Calculated properties

We ran optB88-vdW on B2 MnZn [Pm-3m] (+1.6% biaxial strain in (001), no Poisson relaxation) and found that its DOS near E_F (about ±0.4 eV) is 0.675 states/eV per atom and its largest on-site spin moment is 3.350 μB. As measured, unstrained Mn0.50Zn0.50 (alloy, β1, CsCl type, Pm-3m) has an ordered moment of 3.4 μB (for Mn, canted, total Mn moment, neutron diffraction).